Simulation summary

compound & space group & case & functional & average DOS within approximately ±0.2 eV of the Fermi level [states/eV per atom] \\
\hline
rhombohedral Cu1 Pt3 (11$\bar{2}$0) & R$\bar{3}$m & 5.4 Å thick & DFT-r2SCAN & 1.474 \\